DFT results

compound & symmetry & method & mean atoms-in-molecules (AIM) basin volume for Er [Å3] & mean atoms-in-molecules (AIM) basin volume for Co [Å3] & mean atoms-in-molecules (AIM) basin volume for Te [Å3] & mean atoms-in-molecules (AIM) basin volume for S [Å3] & mean atoms-in-molecules (AIM) basin volume for O [Å3] \\
\hline
Er$_{2}$Co(SO$_{4}$)$_{2}$(TeO$_{3}$)$_{2}$ & P$\bar{1}$, No. 2 & r²SCAN+U & 12.4 & 8.8 & 19.0 & 3.5 & 14.4 \\